Calculated properties

compound & space group & system & functional & remark & result \\
\hline
rock-salt CeSb & - & - & TPSS & doubtful: the cell isn't fully relaxed & mean atomic volume 32.8 Å3/atom \\
HfVO4 & I-4m2 & on the lattice of TiVO4 & DFT-PBEsol & - & magnetic moment per atom 0.15 μB/atom \\